Simulation summary

1. Nb2SiSe2 [R-3m]: r2SCAN+D3(BJ) electronic DOS in a window of about ±0.2 eV centered on the Fermi energy 0.412 states/eV per atom
2. Ca2Ni2O5 [P4/mmm], (110) biaxial strain, ε = +2.4%: PBEsol electronic DOS in a window of about ±0.2 eV centered on the Fermi energy 0.590 states/eV per atom, energy relative to the unstrained structure 10.38 meV atom⁻¹, average in-plane stress (tensile positive) 6.215 GPa
3. Mn2Co3Sn [P-3m1], cell parameters taken from Mn2Co3Ge: r2SCAN electronic DOS in a window of about ±0.2 eV centered on the Fermi energy 0.323 states/eV per atom, degree of spin polarisation around E_F 69.37 %, maximum atom-resolved spin moment 3.137 Bohr magnetons
4. Sc3RuIr2Al3 [P-62m], -3.6% [0001] uniaxial strain: r2SCAN electronic DOS in a window of about ±0.2 eV centered on the Fermi energy 0.739 states/eV per atom, energy relative to the unstrained structure 7.864 meV atom⁻¹, stress along the uniaxial loading direction (positive for tension) -4.415 GPa
5. Nb8Au [I4/mmm]: vdW-DF-C09 electronic DOS in a window of about ±0.2 eV centered on the Fermi energy 0.903 states/eV per atom
6. Nb3V [Cmcm], -1% [001] uniaxial strain: BEEF-vdW electronic DOS in a window of about ±0.2 eV centered on the Fermi energy 1.580 states/eV per atom, energy relative to the unstrained structure 0.982 meV atom⁻¹, stress along the uniaxial loading direction (positive for tension) -1.611 GPa
7. Fe2CoPd3Ni2 [R3m], under 1.5 GPa: r2SCAN electronic DOS in a window of about ±0.2 eV centered on the Fermi energy 0.919 states/eV per atom, degree of spin polarisation around E_F -66.57 %, maximum atom-resolved spin moment 3.130 Bohr magnetons
8. Mn2Ir3Zn [P4/mmm]: PBEsol (remark: not the ground state) electronic DOS in a window of about ±0.2 eV centered on the Fermi energy 0.882 states/eV per atom, degree of spin polarisation around E_F 8.68 %, maximum atom-resolved spin moment 0.748 Bohr magnetons
9. SrCu2O3 [Cmmm], under +1.2% shear between [001] and [010]: vdW-DF electronic DOS in a window of about ±0.2 eV centered on the Fermi energy 0.315 states/eV per atom
10. Ni4Zn3 [I4/mmm]: r2SCAN electronic DOS in a window of about ±0.2 eV centered on the Fermi energy 0.800 states/eV per atom, modulus of rigidity (Hill average) 59.55 GPa, polycrystalline Young's modulus (Hill) 158.7 GPa, c11 253.9 GPa, c12 78.84 GPa, c13 142.7 GPa
11. Sc4IrCo3 [P4/mmm]: AM05 (remark: doubtful: the average over energy may be far from the value at the Fermi level itself, and can even change the other way) electronic DOS in a window of about ±0.2 eV centered on the Fermi energy 0.428 states/eV per atom
12. La3Cu [Cmcm]: BEEF-vdW electronic DOS in a window of about ±0.2 eV centered on the Fermi energy 1.290 states/eV per atom
13. Cu [Im-3m], under 2 GPa: rVV10 electronic DOS in a window of about ±0.2 eV centered on the Fermi energy 0.317 states/eV per atom, Fermi-surface average of v_F 10.73 10⁵ m/s
14. Ag4CuNiSn2 [Pm], -0.5% uniaxial strain along [100]: PBEsol electronic DOS in a window of about ±0.2 eV centered on the Fermi energy 0.366 states/eV per atom
15. ordered Si2.5Ge1.5C [R3m]: HSE06 electronic DOS in a window of about ±0.2 eV centered on the Fermi energy 0.060 states/eV per atom
16. Eu2Co3RuSi4 [C222], +1% [010] uniaxial strain: r2SCAN electronic DOS in a window of about ±0.2 eV centered on the Fermi energy 0.815 states/eV per atom, degree of spin polarisation around E_F 56.07 %, maximum atom-resolved spin moment 6.715 Bohr magnetons
17. NaTiS2 [P-3m1], at 5 GPa: r2SCAN electronic DOS in a window of about ±0.2 eV centered on the Fermi energy 0.566 states/eV per atom, Fermi-surface average of v_F 3.342 10⁵ m/s
18. Fe2PdAl2B2 [Cmmm], -2.4% biaxial strain in the (001) plane: LDA electronic DOS in a window of about ±0.2 eV centered on the Fermi energy 0.528 states/eV per atom, degree of spin polarisation around E_F -13.76 %, maximum atom-resolved spin moment 0.889 Bohr magnetons
19. Ca2IrGaO6 [C2/m]: BLYP electronic DOS in a window of about ±0.2 eV centered on the Fermi energy 0.525 states/eV per atom, degree of spin polarisation around E_F -44.28 %, maximum atom-resolved spin moment 0.900 Bohr magnetons
20. TiRh2Al [P4/mmm]: BLYP electronic DOS in a window of about ±0.2 eV centered on the Fermi energy 0.744 states/eV per atom, Fermi-surface average of v_F 3.057 10⁵ m/s
21. TiCo [Pm-3m]: GW (G0W0 from PBEsol) electronic DOS in a window of about ±0.2 eV centered on the Fermi energy 0.660 states/eV per atom, degree of spin polarisation around E_F 67.70 %
22. InGa3PNSb2 [Pmm2]: r2SCAN electronic DOS in a window of about ±0.2 eV centered on the Fermi energy 0.159 states/eV per atom
23. BaMgAgGa [R3m], +1.2% uniaxial strain along [0001]: LDA electronic DOS in a window of about ±0.2 eV centered on the Fermi energy 0.640 states/eV per atom, Fermi-surface average of v_F 3.670 10⁵ m/s
24. Mo5Cr [C2/m], +0.5% uniaxial strain along [010]: r2SCAN electronic DOS in a window of about ±0.2 eV centered on the Fermi energy 0.581 states/eV per atom, energy relative to the unstrained structure 0.438 meV atom⁻¹, stress along the uniaxial loading direction (positive for tension) 2.041 GPa